First-principles data

According to DFT (PBE), neutral V_Al in AlAs (aluminum arsenide) (54-atom cell) (remark: doubtful: the moment doesn't fit the electron count, so bands are partly filled on this k-mesh) has a net spin moment of the cell of 1.25 μB and a largest spin moment on one atom of 0.094 μB.